When a surface Ga atom (bonded to 3 As, and to O of the adsorbate; 0.5 Å below the adsorbate-free surface's top heavy atom; one of 2 alike) beside intact adsorbed O2 on clean GaAs(110) (adsorbed at a surface density of 0.74 × 10¹⁴ per cm²) is calculated with r2SCAN+rVV10 (remark: a bond of the surface opens), the shortest Ga–As bond is 2.44 Å, the Ga-As bond length (max) is 2.52 Å and the d(Ga–O_ads) is 2.15 Å.